We ran r²SCAN+D3(BJ) on ZrTe2 (P63mc) (+3.6% uniaxial strain along [11-20], other dimensions held) and found that its average nearest-neighbour interatomic distance is 2.904 angstrom.

When hexagonal Gd2O3 (P-3m1) (+1.8% shear strain between [11-20] and [1-100]) is calculated with GGA-PBEsol, the average nearest-neighbour interatomic distance is 2.294 angstrom, the minimum distance from O to its nearest neighbors is 2.229 angstrom and the longest center-to-vertex distance in the O coordination polyhedron is 2.604 angstrom.

We ran r²SCAN on the tungsten hafnium carbide W2Hf3C5 (No. 166) (at the lattice parameters of W2Ti3C5) and found that its average nearest-neighbour interatomic distance is 2.160 angstrom and its average nearest-neighbor distance at the 6-coordinate Hf site is 2.200 angstrom.

We ran r²SCAN on Ru2Ni6Si3Ge (Pm) (+1% biaxial strain in the (100) plane, other dimensions held) and found that its average nearest-neighbour interatomic distance is 2.314 angstrom, its minimum distance from Si to its nearest neighbors is 2.252 angstrom and its longest center-to-vertex distance in the Si coordination polyhedron is 2.584 angstrom.

When the barium strontium yttrium oxide BaSrY2O5 (No. 2) ((001) biaxial strain, ε∥ = +1.5%, ε⊥ = 0) is calculated with r²SCAN, the average nearest-neighbour interatomic distance is 2.339 angstrom, the minimum distance from Y to its nearest neighbors is 2.222 angstrom and the longest center-to-vertex distance in the Y coordination polyhedron is 2.476 angstrom.

We ran GGA-PBEsol on Pd2AlPb3 intermetallic (No. 42) (at the lattice parameters of Pd2InPb3) and found that its average nearest-neighbour interatomic distance is 2.871 angstrom and its average nearest-neighbor distance at the 15-coordinate Al site is 3.354 angstrom.

We ran GGA-PBEsol on NbCu7 intermetallic (No. 225) (at the lattice parameters of NbCo7) and found that its average nearest-neighbour interatomic distance is 2.509 angstrom and its average nearest-neighbor distance at the 12-coordinate Cu site is 2.509 angstrom.

When InGa4P3Sb2 (Imm2) (on the lattice of InGa4As3Sb2) is calculated with r²SCAN, the average nearest-neighbour interatomic distance is 2.528 angstrom and the average nearest-neighbor distance at the 4-coordinate P site is 2.503 angstrom.

When the barium scandium nitride Ba2ScN4 (No. 139) (at the lattice parameters of Ba2ScO4) is calculated with r²SCAN, the average nearest-neighbour interatomic distance is 2.251 angstrom and the average distance from the N site to its first coordination shell is 2.088 angstrom.

When ZrTiSi4 (P-1) (+1.5% shear strain between [100] and [010]) is calculated with r²SCAN, the average nearest-neighbour interatomic distance is 2.506 angstrom, the minimum distance from Si to its nearest neighbors is 2.379 angstrom and the longest center-to-vertex distance in the Si coordination polyhedron is 2.928 angstrom.

When Y3CuSe6 (P-1) (+3% uniaxial strain along [001], other dimensions held) is calculated with r²SCAN, the average nearest-neighbour interatomic distance is 2.640 angstrom, the minimum distance from Y to its nearest neighbors is 2.856 angstrom and the longest center-to-vertex distance in the Y coordination polyhedron is 3.067 angstrom.

When PbGe3Se6 (Pm) (+2.25% shear strain between [100] and [010]) is calculated with r²SCAN+rVV10, the average nearest-neighbour interatomic distance is 2.570 angstrom, the minimum distance from Se to its nearest neighbors is 2.456 angstrom and the longest center-to-vertex distance in the Se coordination polyhedron is 3.542 angstrom.

We ran r²SCAN on Ta6Mo intermetallic (No. 139) ((110) biaxial strain, ε∥ = -4.5%, ε⊥ = 0) and found that its average nearest-neighbour interatomic distance is 2.703 angstrom, its minimum distance from Mo to its nearest neighbors is 2.679 angstrom and its longest center-to-vertex distance in the Mo coordination polyhedron is 2.765 angstrom.

When Ba2AgAuIn intermetallic (No. 44) (ε = +2.4% along [010], all other strain components zero) is calculated with r²SCAN, the average nearest-neighbour interatomic distance is 3.169 angstrom, the minimum distance from Ag to its nearest neighbors is 2.960 angstrom and the longest center-to-vertex distance in the Ag coordination polyhedron is 2.981 angstrom.

When CdTa2Mo intermetallic (No. 123) (at the lattice parameters of CdZr2Mo) is calculated with r²SCAN, the average nearest-neighbour interatomic distance is 2.911 angstrom and the average nearest-neighbor distance at the 9-coordinate Ta site is 2.978 angstrom.

We ran r²SCAN on a sheet of InSe (+1.6% uniaxial strain along a shortest lattice vector, other dimensions held) and found that its average nearest-neighbour interatomic distance is 2.654 angstrom, its height difference Δz between the highest and lowest atoms is 5.294 angstrom, its minimum distance from In to its nearest neighbors is 2.654 angstrom and its longest center-to-vertex distance in the In coordination polyhedron is 2.799 angstrom.

When Pu (Fddd) (+3.6% biaxial strain in the (010) plane, other dimensions held) is calculated with r²SCAN, the average nearest-neighbour interatomic distance is 2.445 angstrom, the minimum distance from Pu to its nearest neighbors is 2.445 angstrom and the longest center-to-vertex distance in the Pu coordination polyhedron is 2.445 angstrom.

We ran rVV10 on beta-oxygen (remark: doubtful) and found that its average nearest-neighbour interatomic distance is 1.229 angstrom, its length of lattice vector a is 3.332 angstrom and its c lattice constant is 11.03 angstrom. When it is measured, a = 3.307, c = 11.256 Å (β, rhombohedral, 28 K, hexagonal axes).

We ran r²SCAN on SC16 gallium(III) arsenide (No. 205) (ε = -4.5% along [111], all other strain components zero) and found that its average nearest-neighbour interatomic distance is 2.399 angstrom, its minimum distance from As to its nearest neighbors is 2.386 angstrom and its longest center-to-vertex distance in the As coordination polyhedron is 2.486 angstrom.

We ran r²SCAN+D3(BJ) on ordered HfSe2.5S0.5 (No. 6) (at the lattice parameters of Ti2Se5S) and found that its average nearest-neighbour interatomic distance is 2.484 angstrom and its average nearest-neighbor distance at the 8-coordinate Hf site is 2.691 angstrom.

We ran r²SCAN on bcc tantalum metal (sheared by +1.12% between the [001] and [110] axes) and found that its average nearest-neighbour interatomic distance is 2.847 angstrom, its minimum distance from Ta to its nearest neighbors is 2.847 angstrom and its longest center-to-vertex distance in the Ta coordination polyhedron is 2.877 angstrom.

When ordered W0.5Mo0.5VSe4 (No. 8) ((100) biaxial strain, ε∥ = -2.4%, ε⊥ = 0) is calculated with r²SCAN+D3(BJ), the average nearest-neighbour interatomic distance is 2.460 angstrom, the minimum distance from V to its nearest neighbors is 2.403 angstrom and the longest center-to-vertex distance in the V coordination polyhedron is 2.472 angstrom.

We ran r²SCAN on CoAg2AuIn2 intermetallic (No. 156) (at the lattice parameters of CoAg2CuIn2) and found that its average nearest-neighbour interatomic distance is 2.737 angstrom and its average nearest-neighbor distance at the 14-coordinate Au site is 2.992 angstrom.

We ran r²SCAN on ZnGaSnBi3 intermetallic (No. 44) (sheared by +6.75% between the [001] and [100] axes) and found that its average nearest-neighbour interatomic distance is 2.755 angstrom, its minimum distance from Zn to its nearest neighbors is 2.691 angstrom and its longest center-to-vertex distance in the Zn coordination polyhedron is 2.753 angstrom.

We ran r²SCAN on Ba3NiRu2Ir3As6 (No. 22) ((100) biaxial strain, ε∥ = +2.4%, ε⊥ = 0) and found that its average nearest-neighbour interatomic distance is 2.648 angstrom, its minimum distance from Ir to its nearest neighbors is 2.440 angstrom and its longest center-to-vertex distance in the Ir coordination polyhedron is 2.445 angstrom.

When SbAlB2P4 (No. 156) (at the lattice parameters of GaAlB2P4) is calculated with r²SCAN, the average nearest-neighbour interatomic distance is 2.071 angstrom and the average nearest-neighbor distance at the 4-coordinate Sb site is 2.519 angstrom.

We ran HSE on ordered Cs0.6Na0.4Cl0.6I0.2Br0.2 (No. 119) (at the lattice parameters of Cs3Ag2Cl3IBr) and found that its average nearest-neighbour interatomic distance is 2.992 angstrom and its average distance from the Na site to its first coordination shell is 2.577 angstrom.

When the aluminum fluoride Al2F3 (No. 12) (at the lattice parameters of In2F3) is calculated with r²SCAN, the average nearest-neighbour interatomic distance is 1.883 angstrom and the average nearest-neighbor distance at the 5-coordinate Al site is 2.394 angstrom.

When Ba2LuRuO6 (P4/mmm) (on the lattice of Sr2LuRuO6) is calculated with r²SCAN, the average nearest-neighbour interatomic distance is 2.171 angstrom and the average nearest-neighbor distance at the 12-coordinate Ba site is 2.899 angstrom.

When CaBAsO5 (No. 152) (at the lattice parameters of CaBPO5) is calculated with r²SCAN, the average nearest-neighbour interatomic distance is 1.632 angstrom and the average nearest-neighbor distance at the 4-coordinate As site is 1.680 angstrom.

When CaP2S4 (No. 87) (at the lattice parameters of CaB2S4) is calculated with r²SCAN, the average nearest-neighbour interatomic distance is 2.382 angstrom and the average nearest-neighbor distance at the 4-coordinate P site is 2.315 angstrom.

When rock-salt lead(II) telluride (sheared by +2.4% between the [110] and [001] axes) is calculated with HSE, the average nearest-neighbour interatomic distance is 3.259 angstrom, the minimum distance from Pb to its nearest neighbors is 3.259 angstrom and the longest center-to-vertex distance in the Pb coordination polyhedron is 3.259 angstrom.